{"compound": "titanium nitride (TiN)", "space_group": "No. 225", "system": "helium hopping between interstitial positions, p(He) = 1 bar, dilute-solution approximation, compound formation neglected", "method": "PBEsol + harmonic transition-state theory on rescaled r²SCAN geometries and vibrations", "remark": "not checked against measurements", "log10 of the permeability in atoms/(m s) (100 °C)": -63.2, "log10 of the permeability in atoms/(m s) (400 °C)": -27.8, "log10 of the permeability in atoms/(m s) (800 °C)": -11.4}
{"compound": "RuAl intermetallic", "space_group": "No. 221", "system": "oxygen hopping between interstitial positions, O2 pressure of 1 bar, dilute limit assumed, compound phases excluded", "method": "RPBE + harmonic transition-state theory on rescaled r²SCAN geometries and vibrations", "remark": "not checked against measurements; beyond the dilute limit, so only a formal value", "log10 of the permeability in atoms/(m s) (100 °C)": 3.0}
{"compound": "Co", "space_group": "P63/mmc", "system": "O migration by the interstitial mechanism, ferromagnetic, in the fastest direction, nearly isotropic, under 1 bar each of H2O and H2, as if the solution stayed dilute and no compound formed", "method": "PBEsol + harmonic transition-state theory on rescaled RPBE geometries and vibrations", "remark": "the same calculation in RPBE missed its lab check on diffusivities", "log10 of the permeability in atoms/(m s) (100 °C)": -24.9, "log10 of the permeability in atoms/(m s) (400 °C)": -4.6, "log10 of the permeability in atoms/(m s) (800 °C)": 4.9}
{"compound": "RhAl", "space_group": "Pm-3m", "system": "F migration by the interstitial mechanism, under 1 bar each of HF and H2, as if the solution stayed dilute and no compound formed", "method": "r²SCAN+rVV10 + harmonic transition-state theory on rescaled r²SCAN geometries and vibrations", "remark": "not checked against measurements", "log10 of the permeability in atoms/(m s) (100 °C)": -39.2, "log10 of the permeability in atoms/(m s) (400 °C)": -13.8, "log10 of the permeability in atoms/(m s) (800 °C)": -1.9}
{"compound": "AuAl2 intermetallic", "space_group": "No. 225", "system": "oxygen hopping between interstitial positions, in 1 bar H2O + 1 bar H2, dilute limit assumed, compound phases excluded", "method": "PBEsol + harmonic transition-state theory on rescaled r²SCAN geometries and vibrations", "remark": "not checked against measurements", "log10 of the permeability in atoms/(m s) (100 °C)": 7.7, "log10 of the permeability in atoms/(m s) (400 °C)": 13.4, "log10 of the permeability in atoms/(m s) (800 °C)": 16.2}
{"compound": "Mo3Al intermetallic", "space_group": "No. 223", "system": "oxygen hopping between interstitial positions, O2 pressure of 1 bar, dilute limit assumed, compound phases excluded", "method": "RPBE + harmonic transition-state theory on rescaled r²SCAN geometries and vibrations", "remark": "not checked against measurements", "log10 of the permeability in atoms/(m s) (100 °C)": 7.2, "log10 of the permeability in atoms/(m s) (400 °C)": 12.1, "log10 of the permeability in atoms/(m s) (800 °C)": 14.4}
{"compound": "CuAl2 intermetallic", "space_group": "No. 140", "system": "iodine hopping between interstitial positions, iodine substitutes for and ejects a lattice aluminum atom during migration, along [001], where diffusion is fastest, exposed to I2 gas at 1 bar, hypothetical dilute solid solution with no compound formed", "method": "RPBE + harmonic transition-state theory on rescaled r²SCAN geometries and vibrations", "remark": "not checked against measurements; the small cell strains the interstitial, raising its energy; the small cell strains the saddle, raising its energy; the whole cell distorts at a saddle, so it may depend much on the cell's size; one saddle of the network is mostly a move of host atoms, with an assumed prefactor", "log10 of the permeability in atoms/(m s) (100 °C)": -45.5, "log10 of the permeability in atoms/(m s) (400 °C)": -17.3, "log10 of the permeability in atoms/(m s) (800 °C)": -4.2}
{"compound": "Ru", "space_group": "No. 194", "system": "phosphorus hopping between interstitial positions, along the fastest direction [001], p(P2) = 1 bar, assuming a dilute solution and no compound formation", "method": "r²SCAN+rVV10 + harmonic transition-state theory on rescaled r²SCAN geometries and vibrations", "remark": "not checked against measurements; the small cell strains the interstitial, raising its energy; the small cell strains the saddle, raising its energy", "log10 of the permeability in atoms/(m s) (100 °C)": -27.6, "log10 of the permeability in atoms/(m s) (400 °C)": -7.6, "log10 of the permeability in atoms/(m s) (800 °C)": 1.8}
{"compound": "titanium silicide (TiSi2)", "space_group": "No. 70", "system": "oxygen hopping between interstitial positions, a < b < c, along the fastest direction [100], p(O2) = 1 bar, assuming a dilute solution and no compound formation", "method": "r²SCAN+rVV10 + harmonic transition-state theory on rescaled r²SCAN geometries and vibrations", "remark": "not checked against measurements; reaching this path from the most stable site may cost more; beyond the dilute limit, so only a formal value", "log10 of the permeability in atoms/(m s) (100 °C)": 25.7, "log10 of the permeability in atoms/(m s) (400 °C)": 22.2, "log10 of the permeability in atoms/(m s) (800 °C)": 20.6}
{"compound": "NiAl", "space_group": "Pm-3m", "system": "F migration by the interstitial mechanism, under 1 bar of F2, as if the solution stayed dilute and no compound formed", "method": "r²SCAN+rVV10 + harmonic transition-state theory on rescaled r²SCAN geometries and vibrations", "remark": "not checked against measurements", "log10 of the permeability in atoms/(m s) (100 °C)": 12.4, "log10 of the permeability in atoms/(m s) (400 °C)": 15.0, "log10 of the permeability in atoms/(m s) (800 °C)": 16.3}
{"compound": "Ir", "space_group": "Fm-3m", "system": "O migration by the interstitial mechanism, under 1 bar of O2, as if the solution stayed dilute and no compound formed", "method": "RPBE + harmonic transition-state theory on rescaled r²SCAN geometries and vibrations", "remark": "the same calculation in r2SCAN missed its lab check on diffusivities", "log10 of the permeability in atoms/(m s) (100 °C)": -47.4, "log10 of the permeability in atoms/(m s) (400 °C)": -18.3, "log10 of the permeability in atoms/(m s) (800 °C)": -4.8}
{"compound": "Ni3Al intermetallic", "space_group": "No. 221", "system": "oxygen hopping between interstitial positions, O2 pressure of 1 bar, dilute limit assumed, compound phases excluded", "method": "r²SCAN+rVV10 + harmonic transition-state theory on rescaled r²SCAN geometries and vibrations", "remark": "not checked against measurements; run without spin, though r2SCAN would give the crystal moments; beyond the dilute limit, so only a formal value", "log10 of the permeability in atoms/(m s) (100 °C)": 12.0, "log10 of the permeability in atoms/(m s) (400 °C)": 14.6}
{"compound": "PtAl2 intermetallic", "space_group": "No. 225", "system": "oxygen hopping between interstitial positions, in 1 bar H2O + 1 bar H2, dilute limit assumed, compound phases excluded", "method": "PBEsol + harmonic transition-state theory on rescaled r²SCAN geometries and vibrations", "remark": "not checked against measurements; a lower, broken-up form of the interstitial isn't counted", "log10 of the permeability in atoms/(m s) (100 °C)": 6.2, "log10 of the permeability in atoms/(m s) (400 °C)": 12.6, "log10 of the permeability in atoms/(m s) (800 °C)": 15.7}
{"compound": "Hf", "space_group": "No. 194", "system": "oxygen hopping between interstitial positions, along the fastest axis, almost isotropic, O2 pressure of 1 bar, dilute-solution approximation, compound formation neglected", "method": "r²SCAN + harmonic transition-state theory", "remark": "this method missed its lab check on diffusivities; beyond the dilute limit, so only a formal value", "log10 of the permeability in atoms/(m s) (100 °C)": 68.5, "log10 of the permeability in atoms/(m s) (400 °C)": 46.0, "log10 of the permeability in atoms/(m s) (800 °C)": 35.6}
{"compound": "IrAl", "space_group": "Pm-3m", "system": "P migration by the interstitial mechanism, under 1 bar of P2, as if the solution stayed dilute and no compound formed", "method": "PBEsol + harmonic transition-state theory on rescaled r²SCAN geometries and vibrations", "remark": "not checked against measurements; the real crystal is probably full of vacancies, unlike this ideal one; the small cell strains the interstitial, raising its energy; the small cell strains the saddle, raising its energy", "log10 of the permeability in atoms/(m s) (100 °C)": -62.5, "log10 of the permeability in atoms/(m s) (400 °C)": -26.8, "log10 of the permeability in atoms/(m s) (800 °C)": -10.1}
{"compound": "W", "space_group": "No. 229", "system": "phosphorus hopping between interstitial positions, in 1 bar PH3 + 1 bar H2, dilute limit assumed, compound phases excluded", "method": "r²SCAN+rVV10 + harmonic transition-state theory on rescaled r²SCAN geometries and vibrations", "remark": "not checked against measurements; the barrier differs much at the rougher settings that chose the path", "log10 of the permeability in atoms/(m s) (100 °C)": -60.0, "log10 of the permeability in atoms/(m s) (400 °C)": -23.4, "log10 of the permeability in atoms/(m s) (800 °C)": -6.2}